## antipolar Pbca phase of HfO2 with Sr and W substituted on 3.12% and 3.12% of the cation sites, respectively, stress-free, one quasi-random Hf30SrWO64 cell
r2SCAN+rVV10 results
volume per cation site: 33.10 Å³